Computed values

With PBEsol ΔSCF on r2SCAN+rVV10 geometries, we obtain for a surface Ga atom (bonded to 5 O; 1.7 Å below the adsorbate-free surface's top heavy atom) beside reacted GaMe3 (split into C2H6Ga (on O) and CH3 (on Ga)) on bare β-Ga2O3(010) (coverage 0.73 per nm²) (remark: its lab check passed, but had no case like this; the surface is metastable, as it has a lower form; its calibration, in a metal, may not carry over; other products may be lower) a BE(Ga 2p3/2) relative to E_vac of the surface prior to adsorption (single-line experimental calibration) of 1123.21 eV.